Calculated properties

Within DFT (r2SCAN), Ni2RhZn4 [#139] is found to have a bulk resistivity times mean free path along the axis where the product is largest of 18.7 ×10⁻¹⁶ Ω m².
La8As3SeS4 [R-3m] was studied in r2SCAN+rVV10, where its bulk resistivity times mean free path along the axis where the product is largest equals 23.2 ×10⁻¹⁶ Ω m².
Within DFT (r2SCAN), VCr2Si [#131] is found to have a bulk resistivity times mean free path along the axis where the product is largest of 13.3 ×10⁻¹⁶ Ω m².
Within DFT (r2SCAN), Sc2MgSiC [P4/mmm] is found to have a bulk resistivity times mean free path along the axis where the product is largest of 77.3 ×10⁻¹⁶ Ω m².
Bi2AsS [R-3m] was studied in r2SCAN+rVV10, where its bulk resistivity times mean free path along the axis where the product is largest equals 14.8 ×10⁻¹⁶ Ω m².
Zr4AlC3 [#194] was studied in DFT (r2SCAN), where its bulk resistivity times mean free path along the axis where the product is largest equals 90.2 ×10⁻¹⁶ Ω m².
GdCo2In [#51] was studied in DFT (r2SCAN), where its bulk resistivity times mean free path along the axis where the product is largest equals 57.7 ×10⁻¹⁶ Ω m².
Ho2OsB6 [#55] was studied in DFT (r2SCAN), where its bulk resistivity times mean free path along the axis where the product is largest equals 123 ×10⁻¹⁶ Ω m².